{"compound": "anti-K2NiF4-type Ca4P2O", "system": "n-type conduction", "method": "r2SCAN+SOC", "S at carrier concentration 1e+18 cm⁻³ and T = 300 K [μV/K]": -373, "S at carrier concentration 1e+19 cm⁻³ and T = 300 K [μV/K]": -186, "S at carrier concentration 1e+20 cm⁻³ and T = 300 K [μV/K]": -57}